Calculations on Ca2TiMnO6 (Fm-3m) (on the lattice of Sr2TiMnO6) with PBEsol yield a hole effective mass (harmonic mean over directions) of 2.728 m_0 and a maximum local spin moment of 2.329 μB.
With GFN1-xTB (tight binding), we obtain for Mo<sub>4</sub>Se<sub>3</sub>S<sub>5</sub> (Cm, no. 8) (remark: doubtful: it relaxed to a cell whose proportions differ from the given one's by over 8%) a hole effective mass (harmonic mean over directions) of 1.222 m_0.
Calculations on In<sub>3</sub>Al<sub>2</sub>Sb<sub>5</sub> (C2, no. 5) with r²SCAN yield a hole effective mass (harmonic mean over directions) of 0.113 m_0.
Calculations on Al<sub>2</sub>GaP<sub>2</sub>As (P3m1, no. 156) (+3% equibiaxial strain in (10-10), other strain components zero) with PBE yield a hole effective mass (harmonic mean over directions) of 0.180 m_0, an E(ε) − E(0) of 20.81 meV atom⁻¹ and an average in-plane stress (σ<sub>xx</sub> + σ<sub>yy</sub>)/2 (tensile > 0) of 4.857 GPa.